Simulation summary

[rev-vdW-DF2] surface reaction CHCHCHC_ads → CCHCHC_ads + H_ads on single-crystal Mo(110) (remark: not checked against measurements): Δ_rE for separately adsorbed species = -0.30 eV
[rev-vdW-DF2] cleavage of one H atom from adsorbed CH2OH to form HCHO* and H* on the Sc/Si termination of ScSi(010) (axes chosen so that c < a < b) (remark: not checked against measurements): Δ_rE for separately adsorbed species = -0.77 eV
[r2SCAN+rVV10//rev-vdW-DF2] SiCl2I* → SiClI* + Cl* on the Si-terminated tetragonal WSi2(112) surface (remark: not checked against measurements): Δ_rE for separately adsorbed species = -0.53 eV
[r2SCAN+rVV10//rev-vdW-DF2] Ti(NH2)Br2(a) → Ti(NH2)Br(a) + Br(a) on TiN(100)-N/Ti (remark: this method puts whole depositions too far uphill): Δ_rE for separately adsorbed species = 0.50 eV
[rev-vdW-DF2] Co(CH2CCH2)(CO)* dissociation into Co(CH2CCH2)* and CO* on Co(0001) (remark: this method puts whole depositions too far uphill): Δ_rE for separately adsorbed species = 0.33 eV
[rev-vdW-DF2] surface reaction AlH3Br_ads → AlH3_ads + Br_ads on single-crystal W(110) (remark: this method puts whole depositions too far uphill): Δ_rE for separately adsorbed species = -0.25 eV
[PBE0-D3(BJ) on r2SCAN+rVV10 geometries] hydrogen-free a-SiOC containing 9 at.% carbon (Si42C10O64 cell), reaction Si-C + HF → Si-F + H-C of one molecule with one Si-C bond, lowest found in a search over such bonds (remark: the same calculation in r2SCAN+rVV10 missed its lab check on reaction energies; the glass is a bond-switching model): Δ_rE relative to the infinitely separated molecule and glass, negative if exoergic = -2.43 eV
[RPBE//rev-vdW-DF2] surface reaction IrF6_ads → IrF5_ads + F_ads on single-crystal Ir(211) (remark: this method puts whole depositions too far uphill): Δ_rE for separately adsorbed species = -1.09 eV
[r2SCAN+rVV10] amorphous SiO2 with 4.1 OH per nm², reaction O-H* + Ru(dmbd)(CO)3 → O-Ru(CO)3(dmbd·H)* (Ru(dmbd)(CO)3 = tricarbonyl(2,3-dimethylbutadiene)ruthenium) at a full inhibitor layer of trimethoxy(propyl)silane (bound by Si(nPr)(OMe)3 + H* → SiC5H13O2* + CH4O; 2.8 per nm²), less one molecule per cell,, 1.45 nm² cell (remark: not checked against measurements; one patch of a glass that a learned potential made; the slab has a lower form): E(adsorbed products) − E(separated reactants) = 0.22 eV
[r2SCAN+rVV10//rev-vdW-DF2] surface decomposition of AlCl3F* to AlCl3* + F* on the Al termination of RuAl(100) (remark: this method puts whole depositions too far uphill): Δ_rE for separately adsorbed species = 0.53 eV
[RPBE//rev-vdW-DF2] the reaction TaI5* + H* → TaI4* + HI* on Al-terminated Al3Ta(110) (remark: this method puts whole depositions too far uphill): Δ_rE for separately adsorbed species = 0.00 eV
[rev-vdW-DF2//r2SCAN+rVV10] Ti(0001) with 3.4 Br per nm² on its terrace, etch step *TiBr + *Br → TiBr2(g) (the Ti is an adatom, and takes Br from the terrace), 1.19 nm² cell (remark: not checked against measurements; its electronic state is in doubt; r2SCAN+rVV10's magnetism here may be an artefact): reaction energy with the products still adsorbed = 0.04 eV
[r2SCAN+rVV10//rev-vdW-DF2] the reaction CHCHC* → CHC* + CH* on Si-terminated TaSi2(10-12) (remark: not checked against measurements; the surface itself rearranges): Δ_rE for separately adsorbed species = 0.19 eV
[HSE06-D3(BJ)//r2SCAN+rVV10 with a ωB97M-V cluster correction] H-terminated Si(001)-(2×1) except at the reaction site, reaction BH2* + H* → BH* + H2(g) (elimination from an adsorbed fragment; the group's H leaves with the other site's H) at neighbouring atoms of two dimers in one row (Ge-BH2 and Ge-H), 2.36 nm² cell (remark: not checked against measurements; other bonds change too; the path's product lies well above the lowest; the surface rearranged as it relaxed): reaction energy including product desorption = 2.26 eV, ΔE_r to the adsorbed product state, prior to desorption = 2.18 eV, energy required to desorb the gaseous product = 0.08 eV
[optB88-vdW//rev-vdW-DF2] surface reaction BHF_ads → BF_ads + H_ads on single-crystal Pt(111) (remark: not checked against measurements): Δ_rE for separately adsorbed species = -1.24 eV
[RPBE//rev-vdW-DF2] surface reaction CH2CHC_ads → CHCHC_ads + H_ads on single-crystal Rh(211) (remark: not checked against measurements): Δ_rE for separately adsorbed species = -0.21 eV
[r2SCAN+rVV10] amorphous Zr2Al2O7, reaction Zr-O + H2O → Zr-OH + H-O of one molecule with one Zr-O bond, at one 2.18 Å bond picked for a low transition state, with the attacked Zr bonded to 6 O, and the leaving O to 3 Zr at angles of 104° and 133° to the bond (remark: this method missed its lab check on reaction energies; a learned potential made the glass; other bonds change too; the search is unsure in glasses with a metal; the attacked bond doesn't fully break): Δ_rE relative to the infinitely separated molecule and glass, negative if exoergic = -0.52 eV
[rev-vdW-DF2] the reaction BBB* → B2* + B* on Si-terminated CoSi2(111) (remark: not checked against measurements; a pose that displaces a surface atom is lower): Δ_rE for separately adsorbed species = -0.23 eV
[r2SCAN+rVV10] bare Ru(0001), reaction [C4H9S]* + AlMe2(OiPr) → Me* + [C4H9S]AlMe(OiPr)* (AlMe2(OiPr) = isopropoxodimethylaluminium) at a full inhibitor layer of butanethiol (bound by BuSH → C4H9S* + ½ H2; 5.7 per nm²), less one molecule per cell,, 1.57 nm² cell (remark: not checked against measurements): E(adsorbed products) − E(separated reactants) = -1.31 eV
[rev-vdW-DF2//r2SCAN+rVV10] pristine Cu(111), reaction CH3S* + H2O → MeSH + OH* at a full inhibitor layer of methanethiol (bound by MeSH → CH3S* + ½ H2; 6.1 per nm²), 1.48 nm² cell (remark: r2SCAN+rVV10 missed its lab check on layers' densities and losses): E(adsorbed products) − E(separated reactants) = 0.72 eV, reaction energy to the fully separated products, referenced to the separated reactants = 1.04 eV, energy of desorption of the volatile product = 0.32 eV
[ωB97M-V//r2SCAN+rVV10 with a CCSD(T) cluster correction] Si(100)-(2×1), with one Cl on each dimer atom, etch step (*Si)SiCl3 → *SiCl + SiCl2(g) (SiCl2 leaving; once the site has reacted with 2 Cl2), 1.18 nm² cell (remark: not checked against measurements; includes the strain of a crowded layer): reaction energy with the products still adsorbed = 0.73 eV
[HSE06-D3(BJ)//r2SCAN+rVV10] NH2/NH-terminated amorphous Si3N4 (4.3 NH2/nm², 4.3 NH/nm²), reaction N-H* + RuO4 → N-RuO3(OH)*, 1.16 nm² cell (remark: not checked against measurements; its edge-sharing tetrahedra may be unusually reactive; one patch of a glass that a learned potential made; the slab has a lower form): E(adsorbed products) − E(separated reactants) = 0.03 eV
[RPBE//r2SCAN+rVV10] pristine C54-TiSi2(001), reaction Ru(chd)(CO)3 → C9H7O3Ru* + H* (by C-H scission; Ru(chd)(CO)3 = tricarbonyl(1,3-cyclohexadiene)ruthenium), 1.57 nm² cell (remark: not checked against measurements; the product is barely a minimum; the slab has a lower form): E(adsorbed products) − E(separated reactants) = 0.19 eV
[optB88-vdW//rev-vdW-DF2] dissociative step AlH → Al + H with all species adsorbed on Al/Sc-terminated Al3Sc(111) (remark: this method puts whole depositions too far uphill): Δ_rE for separately adsorbed species = -0.23 eV
[r2SCAN+rVV10] amorphous TiO2 with 4.1 OH/nm², reaction O-[C6H11]* + HfCl4 → O-HfCl3* + [C6H11]Cl at a full inhibitor layer of 3-hexyne (bound by hexyne + H* → C6H11*; 2.7 per nm²), less one molecule per cell,, 1.46 nm² cell (remark: not checked against measurements; one patch of a glass that a learned potential made; the separated products may be too high): reaction energy to the fully separated products, referenced to the separated reactants = -0.21 eV
[HSE06-D3(BJ)//r2SCAN+rVV10] hydroxyl-terminated β-Ga2O3(010), 5.8 terminal OH and 5.8 bridging OH per nm², reaction O-H* + (O)2GaEt* → (O)3Ga* + C2H6 (later ligand exchange; following O-H* + GaEt3 → O-GaEt2* + C2H6 and then O-H* + O-GaEt2* → (O)2GaEt* + C2H6; the grafted Ga is bonded to two O and two OH of the surface), 1.37 nm² cell (remark: not checked against measurements): reaction energy including product desorption = 0.65 eV, ΔE_r to the adsorbed product state, prior to desorption = 0.29 eV, energy required to desorb the gaseous product = 0.36 eV
[RPBE//rev-vdW-DF2] CH3NH* → CH2NH* + H* on the Si-terminated tetragonal MoSi2(112) surface (remark: not checked against measurements): Δ_rE for separately adsorbed species = 0.46 eV
[RPBE//rev-vdW-DF2] scission of surface-bound CCCC into surface-bound CCC and a carbon adatom on the Si termination of Mo3Si(110) (remark: not checked against measurements): Δ_rE for separately adsorbed species = 0.94 eV
[optB88-vdW//rev-vdW-DF2] the reaction Al(acac)Cl* → Al(acac)* + Cl* on Al/Co-terminated CoAl(110), acac: acetylacetonate (remark: this method puts whole depositions too far uphill; the program warned about an electronic state): Δ_rE for separately adsorbed species = 0.16 eV
[r2SCAN+rVV10//rev-vdW-DF2] the reaction cyclo[CH(SiH3)CHCHCHCH]* → (Cp)* + SiH3* on Si-terminated TiSi(210) (axes b < c < a) (remark: not checked against measurements): Δ_rE for separately adsorbed species = -0.62 eV
[rev-vdW-DF2] surface reaction CH3NC(CH3)NCH2_ads → CH3NC(CH3)NCH_ads + H_ads on single-crystal Ni(111) (remark: not checked against measurements): Δ_rE for separately adsorbed species = -0.09 eV
[optB88-vdW//rev-vdW-DF2] the reaction SiHF3* → SiF3* + H* on Si-terminated MnP-type RhSi(011) (axes b < a < c) (remark: not checked against measurements): Δ_rE for separately adsorbed species = -0.91 eV